Calculated properties

CrTa2S6 (C2/m) by r²SCAN+rVV10 => exfoliation energy (E_exf) 21.89 meV Å⁻²
ZrF4 (I4/mmm) by r²SCAN+rVV10 => exfoliation energy (E_exf) 40.6 meV Å⁻², exfoliation energy per unit area without the van der Waals term 26.77 meV Å⁻²
InAsTe3 (Cmc21) by r²SCAN+rVV10 => exfoliation energy (E_exf) 19.4 meV Å⁻²
ordered Hf0.5Ti0.5Se2 (P2/m) by r²SCAN+rVV10 => exfoliation energy (E_exf) 19.7 meV Å⁻², exfoliation energy per unit area without the van der Waals term 4.5 meV Å⁻²
HfCl (R-3m) by r²SCAN+D4 => exfoliation energy (E_exf) 11.6 meV Å⁻²
SbTeSe4 (P2/m) by r²SCAN+rVV10 => exfoliation energy (E_exf) 20.8 meV Å⁻², exfoliation energy per unit area without the van der Waals term 6.41 meV Å⁻²
Fe2Ga2S5 (P-3m1) by r²SCAN+rVV10 => exfoliation energy (E_exf) 17.0 meV Å⁻², exfoliation energy per unit area without the van der Waals term 2.63 meV Å⁻²
Cr2SiO8 (P-3) by r²SCAN+rVV10 => exfoliation energy (E_exf) 19.0 meV Å⁻²
GeSbSe (C2/m) by r²SCAN+D4 => exfoliation energy (E_exf) 19.9 meV Å⁻², exfoliation energy per unit area without the van der Waals term 9.22 meV Å⁻²
MnGe2Te4 (R-3m) by r²SCAN+rVV10 => exfoliation energy (E_exf) 21.3 meV Å⁻², exfoliation energy per unit area without the van der Waals term 5.65 meV Å⁻²
Mn2NbS6 (C2/m) by r²SCAN+rVV10 => exfoliation energy (E_exf) 21.5 meV Å⁻², exfoliation energy per unit area without the van der Waals term 3.81 meV Å⁻²
Cr2ZrO8 (P-3m1) by r²SCAN+rVV10 => exfoliation energy (E_exf) 24.1 meV Å⁻², exfoliation energy per unit area without the van der Waals term 8.08 meV Å⁻²
Fe2Al2Se5 (P-3m1) by r²SCAN+rVV10 => exfoliation energy (E_exf) 15.7 meV Å⁻², exfoliation energy per unit area without the van der Waals term 2.59 meV Å⁻²
NbF4 (I4/mmm) by r²SCAN+rVV10 => exfoliation energy (E_exf) 28.0 meV Å⁻², exfoliation energy per unit area without the van der Waals term 14.34 meV Å⁻²
Mn2TaSe6 (C2/m) by r²SCAN+rVV10 => exfoliation energy (E_exf) 21.6 meV Å⁻²
Tl2GeO3 (Cmc21) by r²SCAN+rVV10 => exfoliation energy (E_exf) 24.48 meV Å⁻²
Y4As3 (R-3m) by r²SCAN+D4 => exfoliation energy (E_exf) 106.84 meV Å⁻²
Ge2SeS (Pmc21) by r²SCAN+D4 => exfoliation energy (E_exf) 27.1 meV Å⁻², single-layer E_vac − E_VBM (E_vac − EF for a metal) 5.279 eV, net magnetic moment per unit area of a freestanding monolayer 0 μB per nm², calculated smallest direct bandgap minus fundamental bandgap of an isolated layer 0.07 eV, calculated band gap shift of the free-standing single layer relative to the bulk 0.66 eV
HfTa2Se6 (C2/m) by r²SCAN+D4 => exfoliation energy (E_exf) 17.7 meV Å⁻², exfoliation energy per unit area without the van der Waals term 5.74 meV Å⁻²
Ge3Te4 (R-3m) by r²SCAN+rVV10 => exfoliation energy (E_exf) 23.4 meV Å⁻², exfoliation energy per unit area without the van der Waals term 7.21 meV Å⁻²
Cr3TiTe8 (P-3m1) by r²SCAN+rVV10 => exfoliation energy (E_exf) 22.9 meV Å⁻², exfoliation energy per unit area without the van der Waals term 6.9 meV Å⁻²
WO2F2 (Pmc21) by r²SCAN+D4 => exfoliation energy (E_exf) 19.0 meV Å⁻², single-layer E_vac − E_VBM (E_vac − EF for a metal) 9.15 eV, net magnetic moment per unit area of a freestanding monolayer 0 μB per nm², calculated smallest direct bandgap minus fundamental bandgap of an isolated layer 0.91 eV, calculated band gap shift of the free-standing single layer relative to the bulk 0.00 eV
tetragonal BiOBr (P4/nmm) by r²SCAN+rVV10 => exfoliation energy (E_exf) 19.7 meV Å⁻², single-layer E_vac − E_VBM (E_vac − EF for a metal) 7.556 eV, net magnetic moment per unit area of a freestanding monolayer 0 μB per nm², calculated smallest direct bandgap minus fundamental bandgap of an isolated layer 0.56 eV, calculated band gap shift of the free-standing single layer relative to the bulk 0.34 eV
Nb5Se2 (I4/mmm) by r²SCAN+rVV10 => exfoliation energy (E_exf) 33.87 meV Å⁻²